At the HSEsol level, a neutral Ga monovacancy (11-fold site) in Ga8 Pt6 Si1 in R-3, No. 148 (30-atom cell) shows a D(E) averaged from about 0.4 eV below to about 0.4 eV above E$_{F}$ of 0.192 states/eV per atom. According to DFT (PBEsol), the (110) surface of Ag1 La1 Zn2 in Fm-3m, No. 225 (12.1 Å film) has a surface energy γ of 1.0 J/m2. At the r2SCAN meta-GGA level, a neutral S vacancy (site 2 of 6) in Cd4HgZnS6 in P3m1 (36-atom cell, from the pure elements) shows a formation energy E$_{f}$ of 3.3 eV. According to r2SCAN+rVV10, the (010) surface of Mn2ZrWO8 in Cmmm (10.5 Å film) (remark: not the ground state) has a maximum site-projected spin moment of 3.475 μB. According to HSE06 hybrid DFT, Ag on the In site in thortveitite-type indium germanate (1 in 6) (remark: doubtful: it includes the strain energy of another functional's geometry) has a substitution energy E$_{sub}$ of 6.2 eV. At the DFT (PBEsol) level, a (010) film of Al2 Pt3 Zn1 Zr3 (about 12 Å thick ({10-10} on the underlying hexagonal axes), with Ni for the outermost Pt) shows a D(E) averaged from about 0.2 eV below to about 0.2 eV above E$_{F}$ of 0.790 states/eV per atom. At the HSE03 level, the (010) surface of monoclinic scandium oxyfluoride in P2$_{1}$/c, No. 14 (5.1 Å film) shows an electron affinity χ of 1.3 eV. At the DFT (PBEsol) level, Hf4 Sb2 V1 Zr2 in Amm2, No. 38 shows a volume of 21 Å³/atom. At the HSE06 hybrid DFT level, the (100) surface of Al2 Co2 Ni3 in C2/m, No. 12 (3.7 Å film) shows a theoretical band-gap energy of 0.0 eV. According to MS0, a neutral Sb interstitial in Ba5 Sb3 in P6$_{3}$/mcm, No. 193 (32-atom cell) has a D(E) averaged from about 0.4 eV below to about 0.4 eV above E$_{F}$ of 0.234 states/eV per atom. According to optB88-vdW, the (11-20) surface of Ba1 Cu1 Ge1 Sr1 in R3m, No. 160 (4.3 Å film) (remark: doubtful: it includes the strain energy of another functional's geometry) has a surface energy γ of 0.6 J/m2. At the HSE06 hybrid DFT level, the (010) surface of Ca3SiO4Br2 in P-1 (14.6 Å film) shows an electron affinity χ of 1.6 eV. At the sX-LDA level, the (010) surface of Cd2 Hg1 S1 Se2 in Cmc2$_{1}$, No. 36 (7.4 Å film) (remark: doubtful: it includes the strain energy of another functional's geometry) shows a surface energy γ of 0.4 J/m2. At the DFT (PBEsol) level, the (001) surface of BaCdS2 in Pnma (13.8 Å film) shows a surface energy γ of 0.5 J/m2. According to GW (G0W0@HSE06), CsRbNa2Cu2P2 in Pm has a theoretical band-gap energy of 1.6 eV. At the rev-vdW-DF2 level, Ti substituting for Sn in IrSn2 in Fm-3m (1 in 16) (remark: doubtful: it includes the strain energy of another functional's geometry) shows a substitution energy E$_{sub}$ of -1.2 eV. According to HSE12, S on the O site (site 3 of 8) in ordered Mg$_{0.875}$Zn$_{0.125}$O in Cm, No. 8 (1 in 32) has a theoretical largest gap near E$_{F}$ of 4.608 eV and a theoretical gap between the highest occupied and lowest unoccupied levels of 4.608 eV. At the PET-OMat-S (machine-learned potential) level, the (110) surface of Br6 Li2 U1 in C2/m, No. 12 (11.3 Å film) shows a surface energy γ of 0.0 J/m2. According to r2SCAN meta-GGA, a neutral Co-on-Ru antisite (site 2 of 2) in Ru3Rh2CoAl6 in Immm (24-atom cell) has a D(E) averaged from about 0.4 eV below to about 0.4 eV above E$_{F}$ of 0.311 states/eV per atom. According to r2SCAN+SOC, the (010) surface of Sc5HfZn6 in Cmmm (7.0 Å film) has an electron work function of 3.9 eV. At the WC level, Na3BaSr2AsSb2 in Amm2 (remark: doubtful: it includes the strain energy of another functional's geometry) shows a ΔE$_{f}$ of -0.9 eV per atom. At the rev-vdW-DF2 level, a neutral N interstitial defect in B1 Ca1 Pt3 in P-6m2, No. 187 (30-atom cell, from the pure elements) (remark: doubtful: it includes the strain energy of another functional's geometry) shows a formation energy E$_{f}$ of 1.8 eV. At the HSE06 hybrid DFT level, a neutral N vacancy (site 5 of 5) in GaAl5N5P in Cm (36-atom cell, from the pure elements) (remark: doubtful: it includes the strain energy of another functional's geometry) shows a formation energy E$_{f}$ of 5.1 eV. According to BEEF-vdW, In1 Mg1 Sc3 in Cmcm, No. 63 has a D(E) averaged from about 0.2 eV below to about 0.2 eV above E$_{F}$ of 1.251 states/eV per atom.